short-circuited W(110)/Pca2_1-ZrO2(001)/W(110) heterostructure, 8 cation planes thick, bcc W strained to fit the film, abrupt single-domain model, polarization counted from cubic fluorite, with 1/2 O removed and 1/2 F added for each outermost cation at its top interface, polarized away from the top interface
functional: r2SCAN+rVV10
remark: not checked against measurements
polarization along the film normal for the mid-film structure at zero electric field, with respect to cubic fluorite: 58.9 μC/cm2
electric flux density D at mid-thickness of the film: 60.3 μC/cm2
out-of-plane strain ε33 at the film's midplane (reference: bulk at the same in-plane lattice): -0.3 %
mean bulk cation–anion polar displacement along the out-of-plane direction: 0.29 Å